Task: estimate the vdW-DF3-opt1 result for a (110) surface slab of Sc₄SrZn₅ (ca. 7 Å thick, in the ordered crystal's own setting).
Answer: calculated band gap 0.00 eV